Computed values

Formula & Case & Theory & Remark & ion-clamped dielectric constant & experiment \\
\hline
orthorhombic copper germanate & on the r2SCAN+U+rVV10 structure & hybrid DFT (HSE06) & on the structure from r²SCAN+U+rVV10 & 3.51 & electronic permittivity = 3.5 (along x, axis labelled x in source) \\
cubic cadmium(II) fluoride & - & r2SCAN0 & - & 2.43 & electronic permittivity = 2.4 (fluorite) \\
cubic barium yttrium tantalate & - & HSEsol & - & 4.11 & - \\
cryolite (sodium aluminum fluoride) & - & RPBE & - & 1.83 & - \\